hybrid DFT (HSE06) run on tetragonal Zr₃NbCu₂ [P4/mmm, tetragonal], Ta substituting for Nb, 1/4 substitution (remark: doubtful: it includes the strain energy of another functional's geometry) finished: substitutional energy = -0.23 eV
r2SCAN+D3(BJ)-ATM run on trigonal Y₃AuAl₃Ge₂ [P31m, trigonal], Hf substituting for Y, 1/9 substitution finished: substitutional energy = 1.24 eV
DFT (r2SCAN) run on orthorhombic MoW₂O₈ [Amm2, orthorhombic], Nb substituting for W (7-fold site), 1/6 substitution (remark: doubtful) finished: substitutional energy = -2.41 eV
hybrid DFT (HSE06) run on monoclinic Nb₂Pt₃ [C2/m, monoclinic], Fe substituting for Pt (next to 8 Nb and 4 Pt), 1/21 substitution finished: substitutional energy = 3.01 eV
DFT (r2SCAN) run on MgZnSeTe [R3m], As substituting for Se, 1 in 7 finished: substitutional energy = 2.73 eV
WC run on CdBi2PbO6 [R3], N substituting for O (site 1 of 2), 1 in 24 (remark: doubtful: it includes the strain energy of another functional's geometry) finished: substitutional energy = 4.90 eV
PBEsol+D3(BJ) run on trigonal InAl₂P₃ [P3m1, trigonal], Ge substituting for Al (site 4 of 4), 1/16 substitution (remark: doubtful: it includes the strain energy of another functional's geometry) finished: substitutional energy = 1.58 eV
DFT (r2SCAN) run on Mn4CrO8 [C2/m], Co substituting for Mn (site 2 of 3), 1 in 8 (remark: not the ground state) finished: substitutional energy = 1.94 eV
DFT (r2SCAN) run on NbTi3O8 [Cm], P substituting for O (site 3 of 8), 1 in 24 finished: substitutional energy = 6.41 eV
SevenNet-l3i5 (machine-learned potential) run on rhombohedral SrMo₆Se₈ [R3̄, rhombohedral], Cr substituting for Mo, 1/12 substitution finished: substitutional energy = 0.37 eV
DFT (PBEsol) run on MgNi2P2 [I4/mmm], Mn substituting for Ni, 1 in 10 finished: substitutional energy = 0.00 eV
DFT (PBEsol) run on orthorhombic Sn₃Ge₅ [Pmm2, orthorhombic], Bi substituting for Sn (site 1 of 3), 1/12 substitution finished: substitutional energy = 0.82 eV